Compound  Symmetry  Case  Theory  N(E) within ~0.2 eV of EF [states/eV per atom]
Ti3SbTe6  R-3  fixed Ti3VTe6 cell  v2-sregTM  0.715